DFT results

Task: estimate the PBEsol result for ZrNbCN [P2₁/m].
Answer: mean density of states in a window of roughly ±0.2 eV centred on EF 0.323 states/eV per atom, Hill shear modulus 178.0 GPa, aggregate Young's modulus Y (VRH) 441.4 GPa, Poisson's ratio from the Hill-averaged bulk and shear moduli 0.240, longitudinal wave speed cL in a polycrystal 8.272 km/s and S-wave velocity of the polycrystalline material 4.840 km/s

Task: estimate the rev-vdW-DF2 result for Ta₄SiCN₂ [Pmm2] (remark: doubtful: the average over energy may be far from the value at the Fermi level itself, and can even change the other way).
Answer: mean density of states in a window of roughly ±0.2 eV centred on EF 0.334 states/eV per atom

Task: estimate the HSE06 result for Ti2Hg [I4/mmm].
Answer: mean density of states in a window of roughly ±0.2 eV centred on EF 0.428 states/eV per atom and ⟨vF⟩ 3.414 10⁵ m/s

Q: What does optPBE-vdW give for TaO (tantalum(II) oxide) [P4/nmm] (uniaxially strained by +1.2% along [001])?
A: The mean density of states in a window of roughly ±0.2 eV centred on EF is 0.664 states/eV per atom and the ⟨vF⟩ is 3.872 10⁵ m/s.

Task: estimate the LDA result for CoBiSe [Pmn21] (on the lattice of CoBiTe).
Answer: mean density of states in a window of roughly ±0.2 eV centred on EF 0.554 states/eV per atom

Task: estimate the r²SCAN+SOC result for Zr₂NbMo₅ [C2/m] (fixed Ti₂NbMo₅ cell).
Answer: mean density of states in a window of roughly ±0.2 eV centred on EF 0.776 states/eV per atom

Q: What does MS-B86bl give for SnZr3CGe3 [P3m1]?
A: The mean density of states in a window of roughly ±0.2 eV centred on EF is 0.489 states/eV per atom.

Q: What does HSE06 give for SrCaPt2Ga [Imm2] (-1% biaxial strain in the (010) plane)?
A: The mean density of states in a window of roughly ±0.2 eV centred on EF is 0.284 states/eV per atom, the E_strained − E_unstrained is 2.149 meV/atom and the average of the two in-plane principal stresses (tension taken as positive) is -1.508 GPa.